First-principles data

According to r2SCAN+rVV10, H-terminated Ge(111) (one H per top Ge atom) with 7.2 H per nm² replaced by Cl (1.25 nm² supercell) has a mean Bader charge before the modification (surface Ge bonded to 1 Cl of the added atoms) of 0.31 e, a mean Bader charge after the modification (surface Ge bonded to 1 Cl of the added atoms) of 0.52 e, a mean length of the intact back bonds to Ge before the modification (surface Ge bonded to 1 Cl of the added atoms) of 2.438 Å and a mean length of the intact back bonds to Ge after the modification (surface Ge bonded to 1 Cl of the added atoms) of 2.435 Å.
At the r2SCAN+rVV10 level, restructured fluorinated hexagonal La<sub>2</sub>O<sub>3</sub>(0001) bearing F, with 3.3 HF nm⁻² adsorbed (1.20 nm² supercell) (remark: a rebuilt layer, which a real surface needn't reach) shows a mean Bader charge before the modification (lifted surface O bonded to 1 H of the added atoms) of -1.37 e, a mean Bader charge after the modification (lifted surface O bonded to 1 H of the added atoms) of -1.32 e, a mean length of the intact back bonds to La before the modification (lifted surface O bonded to 1 H of the added atoms) of 2.379 Å and a mean length of the intact back bonds to La after the modification (lifted surface O bonded to 1 H of the added atoms) of 2.559 Å.
At the r2SCAN+rVV10 level, α-cristobalite SiO<sub>2</sub>(101) in reconstructed form, with surface NH<sub>2</sub>, after adsorption of 3.7 HCl per nm² (1.63 nm² supercell) (remark: the surface is metastable, as it has a lower form) shows a mean Bader charge before the modification (lifted surface N bonded to 2 H of the added atoms) of -1.61 e and a mean Bader charge after the modification (lifted surface N bonded to 2 H of the added atoms) of -1.11 e.
According to r2SCAN+rVV10, Si<sub>0.5</sub>Ge<sub>0.5</sub>(100)-2×1 with one H per dimer atom, post-adsorption of 4.9 HCl/nm² (1.23 nm² supercell) (remark: a rebuilt layer, which a real surface needn't reach; one random arrangement of the alloy) has a mean Bader charge before the modification (surface Si bonded to 1 H of the added atoms) of 0.50 e.
According to r2SCAN+rVV10, Au(100) + 23.8 H/nm² (adsorbed on the bare surface) (1.34 nm² supercell) (remark: a rebuilt layer, which a real surface needn't reach) has a mean Bader charge before the modification (surface Au bonded to 1 H of the added atoms) of 0.03 e, a mean Bader charge after the modification (surface Au bonded to 1 H of the added atoms) of 0.01 e, a mean length of the intact back bonds to Au before the modification (surface Au bonded to 1 H of the added atoms) of 2.896 Å and a mean length of the intact back bonds to Au after the modification (surface Au bonded to 1 H of the added atoms) of 2.927 Å.
At the r2SCAN+rVV10 level, pristine rutile GeO<sub>2</sub>(110) after adsorption of 1.9 HCl/nm² (1.07 nm² supercell) (remark: sensitive to the slab's thickness) shows a mean Bader charge before the modification (surface Ge bonded to 1 Cl of the added atoms) of 2.52 e, a mean Bader charge after the modification (surface Ge bonded to 1 Cl of the added atoms) of 2.47 e, a mean length of the intact back bonds to O before the modification (surface Ge bonded to 1 Cl of the added atoms) of 1.852 Å and a mean length of the intact back bonds to O after the modification (surface Ge bonded to 1 Cl of the added atoms) of 1.915 Å.
At the r2SCAN+rVV10 level, hydroxyl-terminated monoclinic-phase ZrO<sub>2</sub>(001) carrying 7.5 bridging OH groups per nm², after 7.5 OH groups per nm² were each replaced by one F (1.07 nm² supercell) shows a mean Bader charge before the modification (surface Zr bonded to 2 F of the added atoms) of 2.66 e, a mean Bader charge after the modification (surface Zr bonded to 2 F of the added atoms) of 2.71 e, a mean length of the intact back bonds to O before the modification (surface Zr bonded to 2 F of the added atoms) of 2.150 Å and a mean length of the intact back bonds to O after the modification (surface Zr bonded to 2 F of the added atoms) of 2.123 Å.
At the r2SCAN+rVV10 level, initially bare Cu2O(111), after adsorbing 14.5 HCl per nm² (1.24 nm² cell) (remark: a rebuilt layer, which a real surface needn't reach) shows a mean Bader charge before the modification (lifted surface Cu bonded to 3 Cl of the added atoms) of 0.58 e, a mean Bader charge after the modification (lifted surface Cu bonded to 3 Cl of the added atoms) of 0.57 e, a mean length of the intact back bonds to Cu before the modification (lifted surface Cu bonded to 3 Cl of the added atoms) of 2.487 Å and a mean length of the intact back bonds to Cu after the modification (lifted surface Cu bonded to 3 Cl of the added atoms) of 2.670 Å.
At the r2SCAN+rVV10 level, the clean GaAs(110) surface after uptake of 26.6 O atoms/nm² (1.35 nm² supercell) (remark: a rebuilt layer, which a real surface needn't reach) shows a mean Bader charge before the modification (lifted surface Ga bonded to 4 O of the added atoms) of 0.70 e and a mean Bader charge after the modification (lifted surface Ga bonded to 4 O of the added atoms) of 1.97 e.
According to r2SCAN+rVV10, CoSi<sub>2</sub>(111) with an Si-Co-Si surface trilayer, originally bare, with an adsorbed Br density of 16.4 atoms nm⁻² (1.10 nm² supercell) (remark: a rebuilt layer, which a real surface needn't reach; r2SCAN+rVV10's magnetism here may be an artefact) has a mean Bader charge before the modification (lifted surface Si bonded to 2 Br of the added atoms) of 0.41 e and a mean Bader charge after the modification (lifted surface Si bonded to 2 Br of the added atoms) of 1.13 e.
At the r2SCAN+rVV10 level, initially bare α-Al2O3(0001), after replacing 2.9 O per nm² by S (1.37 nm² supercell) (remark: a rebuilt layer, which a real surface needn't reach) shows a mean Bader charge before the modification (surface Al bonded to 1 S of the added atoms) of 2.57 e, a mean Bader charge after the modification (surface Al bonded to 1 S of the added atoms) of 2.53 e, a mean length of the intact back bonds to O before the modification (surface Al bonded to 1 S of the added atoms) of 1.779 Å and a mean length of the intact back bonds to O after the modification (surface Al bonded to 1 S of the added atoms) of 1.822 Å.
At the r2SCAN+rVV10 level, Si(111)-(2×2) with adatoms and rest atoms and 7.8 HF nm⁻² adsorbed on the initially clean surface (1.53 nm² supercell) (remark: a rebuilt layer, which a real surface needn't reach) shows a mean Bader charge before the modification (surface Si bonded to 1 H of the added atoms) of 0.01 e, a mean Bader charge after the modification (surface Si bonded to 1 H of the added atoms) of 0.70 e, a mean length of the intact back bonds to Si before the modification (surface Si bonded to 1 H of the added atoms) of 2.376 Å and a mean length of the intact back bonds to Si after the modification (surface Si bonded to 1 H of the added atoms) of 2.342 Å.
At the r2SCAN+rVV10 level, bare SrO-terminated tetragonal SrTiO<sub>3</sub>(001) after adsorption of 2.5 HBr per nm² (1.21 nm² supercell) shows a mean Bader charge before the modification (surface Sr bonded to 1 Br of the added atoms) of 1.61 e, a mean Bader charge after the modification (surface Sr bonded to 1 Br of the added atoms) of 1.62 e, a mean length of the intact back bonds to O before the modification (surface Sr bonded to 1 Br of the added atoms) of 2.674 Å and a mean length of the intact back bonds to O after the modification (surface Sr bonded to 1 Br of the added atoms) of 2.695 Å.
At the r2SCAN+rVV10 level, Al(100) + 6.3 I/nm² (adsorbed on the bare surface) (1.27 nm² supercell) (remark: a rebuilt layer, which a real surface needn't reach) shows a mean Bader charge before the modification (surface Al bonded to 1 I of the added atoms) of 0.00 e, a mean Bader charge after the modification (surface Al bonded to 1 I of the added atoms) of 0.39 e, a mean length of the intact back bonds to Al before the modification (surface Al bonded to 1 I of the added atoms) of 2.842 Å and a mean length of the intact back bonds to Al after the modification (surface Al bonded to 1 I of the added atoms) of 2.879 Å.
At the r2SCAN+rVV10 level, Rh(100) + 13.9 Cl/nm² (adsorbed on the bare surface) (1.15 nm² supercell) (remark: a rebuilt layer, which a real surface needn't reach; its electronic state is in doubt; r2SCAN+rVV10's magnetism here may be an artefact) shows a mean Bader charge before the modification (surface Rh bonded to 2 Cl of the added atoms) of -0.04 e, a mean Bader charge after the modification (surface Rh bonded to 2 Cl of the added atoms) of 0.26 e, a mean length of the intact back bonds to Rh before the modification (surface Rh bonded to 2 Cl of the added atoms) of 2.648 Å and a mean length of the intact back bonds to Rh after the modification (surface Rh bonded to 2 Cl of the added atoms) of 2.671 Å.
According to r2SCAN+rVV10, GaN(10-10) passivated by one NH<sub>2</sub> on each outermost Ga and one H on each outermost N, after replacing 4.1 NH<sub>2</sub> per nm² by Br (0.99 nm² supercell) has a mean Bader charge before the modification (surface Ga bonded to 1 Br of the added atoms) of 1.69 e, a mean Bader charge after the modification (surface Ga bonded to 1 Br of the added atoms) of 1.62 e, a mean length of the intact back bonds to N before the modification (surface Ga bonded to 1 Br of the added atoms) of 1.954 Å and a mean length of the intact back bonds to N after the modification (surface Ga bonded to 1 Br of the added atoms) of 1.928 Å.
According to r2SCAN+rVV10, initially bare 4H-SiC(11-20), after adsorbing 7.5 H per nm² (1.07 nm² cell) has a mean Bader charge before the modification (surface Si bonded to 1 H of the added atoms) of 2.76 e, a mean Bader charge after the modification (surface Si bonded to 1 H of the added atoms) of 2.89 e, a mean length of the intact back bonds to C before the modification (surface Si bonded to 1 H of the added atoms) of 1.794 Å and a mean length of the intact back bonds to C after the modification (surface Si bonded to 1 H of the added atoms) of 1.873 Å.
According to r2SCAN+rVV10, hydroxylated rutile SnO<sub>2</sub>(110) with 4.7 terminal and 4.7 bridging OH per nm², after replacement of 2.3 OH per nm² by Br (1.29 nm² supercell) (remark: sensitive to the slab's thickness) has a mean Bader charge before the modification (surface Sn bonded to 1 Br of the added atoms) of 2.60 e, a mean Bader charge after the modification (surface Sn bonded to 1 Br of the added atoms) of 2.49 e, a mean length of the intact back bonds to O before the modification (surface Sn bonded to 1 Br of the added atoms) of 2.078 Å and a mean length of the intact back bonds to O after the modification (surface Sn bonded to 1 Br of the added atoms) of 2.068 Å.